First-principles data

Formula & Symmetry & Theory & Result \\
\hline
trigonal PtRhSr$_6$ & P-31c & DFT (r2SCAN) & density of states at the Fermi energy including spin-orbit interaction 0.58 per eV per atom \\
monoclinic AlPt$_2$Sc$_2$ & C2/c & DFT (r2SCAN) & density of states at the Fermi energy including spin-orbit interaction 0.61 per eV per atom; atomization energy per atom with SOC 5.56 eV/atom \\
Sr2Ni3IrAs4 & P-4m2 & DFT (r2SCAN) & density of states at the Fermi energy including spin-orbit interaction 0.60 per eV per atom \\
tetragonal CuNdSb$_2$ & P4/nmm & DFT (r2SCAN) & density of states at the Fermi energy including spin-orbit interaction 0.32 per eV per atom \\
cubic Tl$_3$Eu & Pm-3m & DFT (r2SCAN) & density of states at the Fermi energy including spin-orbit interaction 0.76 per eV per atom \\
AgPtCl2F4 & C2/m & DFT (r2SCAN) & density of states at the Fermi energy including spin-orbit interaction 0.39 per eV per atom \\
HfRhZn11 & C2/m & DFT (r2SCAN) & density of states at the Fermi energy including spin-orbit interaction 0.32 per eV per atom; atomization energy per atom with SOC 2.30 eV/atom \\
monoclinic CuGeTe$_4$ & C2/m & r2SCAN+rVV10 & density of states at the Fermi energy including spin-orbit interaction 0.55 per eV per atom \\
LaIr2Zn4 & P42/mnm & DFT (r2SCAN) & density of states at the Fermi energy including spin-orbit interaction 0.35 per eV per atom; atomization energy per atom with SOC 3.68 eV/atom \\
tetragonal Ag$_2$PtPd$_9$ & P4/mmm & DFT (r2SCAN) & density of states at the Fermi energy including spin-orbit interaction 1.25 per eV per atom \\
rhombohedral SnIr$_3$Mg$_2$ & R-3m & DFT (r2SCAN) & density of states at the Fermi energy including spin-orbit interaction 0.65 per eV per atom \\
Ta8Nb21 & I4/m & DFT (r2SCAN) & density of states at the Fermi energy including spin-orbit interaction 1.35 per eV per atom; atomization energy per atom with SOC 6.68 eV/atom \\
monoclinic Mo$_3$Ta$_5$ & C2/m & DFT (r2SCAN) & density of states at the Fermi energy including spin-orbit interaction 0.76 per eV per atom \\
tetragonal Ir$_{12}$TiHf$_3$ & P4/mmm & DFT (r2SCAN) & density of states at the Fermi energy including spin-orbit interaction 0.67 per eV per atom; atomization energy per atom with SOC 7.04 eV/atom \\
Na4ThNp3S8 & R-3m & DFT (r2SCAN) & density of states at the Fermi energy including spin-orbit interaction 0.32 per eV per atom \\
orthorhombic SnMgCa & Pnma & DFT (r2SCAN) & density of states at the Fermi energy including spin-orbit interaction 0.05 per eV per atom \\